DFT results

Compound  Case  Functional  Wiberg bond order between the central Ta and the leaving O  Partial charge on the central Ta from IAO population analysis [e]  IAO partial charge of the leaving oxygen atom [e]  WBI of the forming Ta–F bond
1st TS of Ta-O scission in Ta₂O₅ wet etching (etchant HF, water solvent, cluster model TaO(OH)₂-OTaO(OH)₂)  6 further explicit waters, etchant at 1 mol/L, a path on which the metal first binds the new group; at this point: Ta-F forms and 2 H transfers  ωB97M-V/SMD//B3LYP-D4  0.72  1.93  -0.81  0.09